When a vacant Si site near the boundary between SiO₂ and a Si(111) substrate (8.0 Å into the Si from interface 1, at a site bonded to 4 Si, Fermi level at the VBM of Si, against Si) is calculated with r2SCAN meta-GGA (remark: one site in one model; a nearby site is lower; a lower state of another sort isn't counted; not checked against measurements), the defect formation energy in charge state -1 is 4.49 eV.